Compound & Space group & System & Theory & Remark & Result & measured \\
\hline
Ta$_2$NbPd & P4/mmm & - & PET-OMat-S (machine-learned potential) & - & min. optical phonon freq. at Γ (imag. as negative) 101.2 1/cm & - \\
AuSn$_2$Sb & R$\bar{3}$m & - & LAK & - & calculated energy gap 0.0 eV & - \\
Sr$_2$Ru$_2$NiIrAs$_4$ & C222 & -3.6% biaxial strain in the (010) plane, other dimensions held & PET-OMat-S (machine-learned potential) & - & min. optical phonon freq. at Γ (imag. as negative) -28.48 1/cm & - \\
TaNi2Al & Fm-3m & +1% biaxial strain in the (001) plane & AM05 & - & calculated energy gap 0.0 eV & unstrained TaNi2Al (Heusler, Fm-3m): band gap = 0 eV (a metal, no gap) \\
D022 TaPt$_3$ & - & - & r2SCAN meta-GGA & - & heat of formation -0.8 eV per atom & - \\
VSeTe & C2/m & - & DFT (PBEsol) & - & atomic volume 22 Å3/atom & - \\
CuAgGa$_2$Se$_4$ & I$\bar{4}$ & - & r2SCAN meta-GGA & - & Hill shear modulus 23.90 GPa; VRH-averaged elastic modulus E 63.75 GPa; maximum phonon frequency at Γ (simulation cell) 247.9 1/cm; mixing energy relative to CuGaSe$_2$ and AgGaSe$_2$ in the I$\bar{4}$2d structure 10.98 meV/atom; isotropic Poisson ratio (VRH) 0.333; v$_L$ (polycrystal) 4.141 km/s & - \\
Ti$_2$Se & P6$_3$/mmc & - & HISS & - & min. optical phonon freq. at Γ (imag. as negative) 110.0 1/cm & - \\
diiron silicide & P$\bar{3}$m1 & +1% biaxial strain in the (0001) plane & DFT-LDA & - & net magnetization 0.6 μ_B/atom & - \\
Zr4MoAl3 & I4/mmm & - & OFR2 & - & heat of formation -0.4 eV per atom & - \\
Ba$_2$AgSb & Fm$\bar{3}$m & - & r2SCAN meta-GGA & - & atomic volume 36 Å3/atom & - \\
silver aluminum sulfide & P$\bar{4}$m2 & - & DFT-LDA & without LO-TO splitting & ω$_{max}$(Γ) 461 1/cm & - \\